- M-phase (P21/c) ZrO2 (111) film with 3 layers of metal ions and vacuum on both sides, pristine surfaces, 2D lattice optimized, areas of the initial as-cut cell: r2SCAN on r2SCAN+rVV10 geometries (remark: not checked against measurements) surface energy (mean of both faces) 1.2 J/m², energy relative to the bulk monoclinic (P21/c) phase 636.6 meV per cation, magnitude of the difference between its faces' vacuum levels 0.00 eV